First-principles data

According to PET-OMat-S (machine-learned potential), B20 cobalt monogermanide has a V/N of 12.5 Å³/atom.

According to RPBE, the point defect In_Si (3-fold site) in CGeSi2 (Pmn2_1) (doped with 6.25% indium) has a D(E) averaged from about 0.4 eV below to about 0.4 eV above E_F of 0.085 states/eV per atom.

According to PET-OMat-S (machine-learned potential), Co2CuFeMn2Ni2 (P4mm) has an energy of mixing ΔE_mix (reference states: FeCoMnNi and CuCoMnNi, both in space group P4mm) of -6.693 meV per atom.

According to PET-OMAD-S (machine-learned potential), a CdPbSe2(11-20) slab (R-3m) (6.2 Å thick film) has a surface energy of 0.53 J/m².

According to PBEsol, a NiAs-type chromium antimonide(11-20) slab (4.0 Å thick film) has a work function Φ of 5.10 eV.

According to r2SCAN, AlCs3O3 (P2_1/c) (remark: doubtful: it includes the strain energy of another functional's geometry) has a heat of formation of -2.12 eV/atom.

At the optB88-vdW level, the (001) surface of hydrophilite (calcium chloride) (8.2 Å thick film) shows a computed band gap E_g of 5.40 eV. When bulk CaCl2 (Pnnm) is measured, the band gap is 10.5 eV (single crystal, XPS and quantum yield).

According to r²SCAN+D3(BJ), an isolated sheet of Hf3S5Se3Zr (Pm) (1-layer-thick film) has an E_vac − E_CBM of 5.16 eV.

At the MACE-MPA-0 (machine-learned potential) level, NiAgIn4 (I422) shows a G_VRH of 16.22 GPa, a Young's modulus (Voigt–Reuss–Hill average) of 44.58 GPa, an elastic stiffness c11 of 90.81 GPa, an elastic stiffness c12 of 51.93 GPa, an elastic stiffness c13 of 41.65 GPa and an elastic stiffness c33 of 81.36 GPa.

At the PBEsol level, a beta-molybdenum diboride(11-20) slab (9.0 Å thick film) shows a D(E) averaged from about 0.2 eV below to about 0.2 eV above E_F of 0.431 states/eV per atom.

At the PBE level, NbScSi2 (Pmc2_1) shows a unit cell dimension a of 3.730 angstrom, a b-axis lattice constant of 5.187 angstrom, a unit-cell edge length c of 6.787 angstrom, a density of 4.907 g/cc, a mean distance to the closest neighbouring atom of 2.546 angstrom and a shortest interatomic distance d_min of 2.425 angstrom.

According to PBEsol, the (010) surface of Pb2SeTe (Pmc21) (22.6 Å film) has a mean distance to the closest neighbouring atom of 2.970 angstrom, a slab thickness d between the centres of the outermost atoms of 21.73 angstrom and a shortest interatomic distance d_min of 2.812 angstrom.

At the PBE level, the point defect Sn_In in AlInS3 (R3c) (1-in-6 replacement) shows a unit cell dimension a of 6.389 angstrom, a unit-cell edge length c of 17.04 angstrom, a mean dopant–neighbour distance over the 6 closest atoms of 2.700 angstrom and a ΔV/V (per-atom volumes) of 0.788 %.

According to PET-OMAD-S (machine-learned potential), Pd8SnPb3Ge4 (Cm) has a G_VRH of 33.40 GPa, a Young's modulus (Voigt–Reuss–Hill average) of 91.12 GPa, a maximum zone-centre phonon frequency ω_max of the modelled cell of 229.2 1/cm, an energy of mixing ΔE_mix (reference states: Pd2SnGe and Pd2PbGe, both in space group Pmn21) of 1.754 meV per atom, a VRH Poisson's ratio of 0.364 and a longitudinal sound velocity v_l (polycrystalline) of 3.797 km/s.

At the SevenNet-l3i5 (machine-learned potential) level, a neutral P-on-Al antisite in wurtzite AlP (P63mc) (36-atom cell, P-rich) shows a formation energy of 0.52 eV.

According to HSE06, ordered Zr0.5Hf0.5O2 (I-4m2) has a computed minimum direct band gap of 5.944 eV.

At the PBE level, an isolated sheet of ordered W0.5Mo0.5Te2 shows a D(E) averaged from about 0.4 eV below to about 0.4 eV above E_F of 0.255 states/eV per atom.

At the PBE level, AlInN4Sc2 (Cmmm) shows a bulk elastic modulus of 193 GPa.

At the MACE-MPA-0 (machine-learned potential) level, the point defect Ag_Ca in CaIn2O4 (calcium indate) (I4_1/amd) (1-in-4 replacement) shows a substitutional energy of 6.29 eV.

At the vdW-DF level, a CoPW(001) slab (Pnma) (6.7 Å thick film) shows a surface energy of 2.26 J/m².

At the PBE+D3(BJ) level, AlGa2InO6 (Cm) shows a harmonic mean of the directional hole effective masses of 3.056 m0.

At the PBEsol level, the (001) surface of Be3Cu (C2/m) (6.4 Å film) shows a work function Φ of 4.23 eV.

At the HSEsol level, the (001) surface of galena (lead sulfide) (Fm-3m) (9.0 Å thick film) shows a computed minimum direct band gap of 1.445 eV. When bulk PbS (rocksalt, Fm-3m) is measured, the smallest direct gap is 0.41 eV (300 K).

At the PET-OMat-S (machine-learned potential) level, Al7Ni (P-6m2) shows a G_VRH of 10.60 GPa, a Young's modulus (Voigt–Reuss–Hill average) of 30.51 GPa, an elastic stiffness c11 of 125.6 GPa, an elastic stiffness c12 of 75.56 GPa, an elastic stiffness c13 of 59.95 GPa and an elastic stiffness c33 of 117.2 GPa.